Task: estimate the revPBE result for Cd4P6ICl (space group C2) (remark: doubtful: it includes the strain energy of another functional's geometry).
Answer: enthalpy of mixing ΔH_mix from the C2/c end members Cd2P3Cl and Cd2P3I 2.340 meV per atom

Task: estimate the hybrid DFT (HSE06) result for a freestanding sheet of PtHfS4.
Answer: ionization potential 6.61 eV

Task: estimate the DFT-PBE result for the (100) surface of SrLaGaO4 (space group I4mm) (5.8 Å film).
Answer: conduction band minimum below the vacuum level 1.80 eV

Task: estimate the DFT (LDA) result for a freestanding sheet of MoTaS4 (space group #12) (1 monolayer) (remark: doubtful: it includes the strain energy of another functional's geometry).
Answer: formation enthalpy -1.18 eV per atom

Task: estimate the PW91 result for the (10-10) surface of hcp Ru (space group P63/mmc) (14.1 Å film) (remark: doubtful: it includes the strain energy of another functional's geometry).
Answer: specific surface energy 2.97 J/m^2

Task: estimate the DFT-PBEsol result for the (11-20) surface of InAlN2 (space group R-3m) (4.6 Å film).
Answer: average nearest-neighbour interatomic distance 2.078 Å, slab thickness between the outermost nuclei 3.400 Å and shortest nearest-neighbor distance 1.985 Å

Q: What does WC give for the (10-10) NiAs-type CrSb surface (thickness t = 13.7 Å) (remark: doubtful: it includes the strain energy of another functional's geometry)?
A: The specific surface energy is 1.15 J/m^2.

Q: What does WC give for the (11-20) Al2YSi2 surface (space group #164) (thickness t = 6.3 Å)?
A: The DOS at the Fermi level is 0.314 states/eV per atom.

Q: What does vdW-DF give for ordered Mg0.5Cd0.25Zn0.25O (space group #160)?
A: The calculated Eg^dir is 1.456 eV.

Q: What does GW (G0W0 from PBE) give for ordered Ba0.5Ca0.5Zr0.5Ti0.5O3 (space group #216)?
A: The calculated E_gap is 3.87 eV.

Q: What does DFT-PBE give for δ-SnAu (space group #194)?
A: The mean density of states in a window of roughly ±0.2 eV centred on EF is 0.334 states/eV per atom and the average Fermi velocity is 11.29 10⁵ m/s.

Q: What does DFT-PBEsol give for the (0001) Ni2Fe3 surface (space group #166) (thickness t = 12.1 Å)?
A: The magnetization M is 1.90 μ_B/atom.

Q: What does DFT-PBE give for the (100) ordered Hf0.5Ti0.5O2 surface (space group #113) (thickness t = 4.7 Å)?
A: The ionization potential is 7.90 eV.

Task: estimate the DFT-PBEsol result for Ti6Hf2C5 (space group #166).
Answer: calculated E_gap 0.00 eV

Task: estimate the DFT (r2SCAN) result for a neutral zinc-on-nitrogen antisite (next to 3 Si and 1 Zn) in ZnSiN2 (space group #160) (calculated in a cell of 28 atoms).
Answer: total magnetization of the cell 0.994 μ_B and largest atomic spin magnetic moment 0.074 μ_B

Task: estimate the DFT (LDA) result for the (11-20) 4H-ZnS surface (space group #186) (thickness t = 3.8 Å) (remark: doubtful: it includes the strain energy of another functional's geometry).
Answer: specific surface energy 0.53 J/m^2

Q: What does DFT (r2SCAN) give for bismuth replacing cadmium (site 1 of 3) in Zn2Cd3BeS6 (space group #156) (site fraction 1/9)?
A: The total magnetization of the cell is 1 μ_B and the largest atomic spin magnetic moment is 0.274 μ_B.

Task: estimate the DFT-PBEsol result for the (11-20) MoZrN2 surface (space group #187) (thickness t = 6.0 Å).
Answer: mean density of states in a window of roughly ±0.2 eV centred on EF 0.918 states/eV per atom

Q: What does hybrid DFT (HSE06) give for the (010) surface of LiCoF4 (space group P21/c) (9.6 Å film) (remark: not the ground state)?
A: The ionization potential is 10.33 eV.

Task: estimate the WC result for indium replacing silicon (site 1 of 2) in 6R-CaSi2 (space group #166) (site fraction 1/16).
Answer: mean density of states in a window of roughly ±0.4 eV centred on EF 0.173 states/eV per atom

Task: estimate the MACE-MPA-0 (machine-learned potential) result for the (11-20) surface of Al4BiAs2Sb (space group R3m) (6.4 Å film).
Answer: specific surface energy 0.43 J/m^2

Q: What does DFT-PBEsol give for the (101) surface of BaMn2P2 (space group I4/mmm) (10.8 Å film)?
A: The magnetization M is 0.74 μ_B/atom.

Task: estimate the DFT-PBEsol result for RuTiO4 (space group #113).
Answer: average volume per atom 10.3 Å³ per atom

Task: estimate the LAK result for the (010) SnPb4Se5 surface (space group #166) (thickness t = 8.6 Å).
Answer: conduction band minimum below the vacuum level 3.43 eV